Calculated properties

[r2SCAN] WC (P6̄m2), WC-type, equibiaxial tensile strain in the (101̄0) plane, relaxed along the plane normal: separation of the tungsten–carbon neighbours most extended by the load when biaxially strained by 10% = 2.378 Å